formula & case & functional & μ_spin(q = -3) [Bohr magnetons] \\
\hline
baddeleyite-type HfO2 & La–Sr defect pair (La_Hf–Sr_Hf) & HSE06 hybrid DFT & 0 \\